Computed values

DFT (r2SCAN) predicts that the (010) face of Al₅Cu₃Ni₂ (Cm, monoclinic) (8.0 Å film) has a work function φ of 4.81 eV.
DFT-PBEsol gives a sulfur-for-arsenic substitution (S_As) (next to 2 Ge and 1 Si) in a sheet of Ge₃Si₃P₄As₂ (1 in 6) (remark: doubtful) a work function φ of 3.95 eV.
DFT (r2SCAN) gives the (110) surface of Ni (Fm-3m) (18.4 Å film) a work function φ of 4.29 eV. Measurements on it find a work function of 5.04 eV (fcc, single crystal, (110) face, photoemission).
DFT-PBE predicts that a thin film exposing the (101̄0) face of Sn₂ZnNi (about 7 Å thick) has a work function φ of 4.16 eV.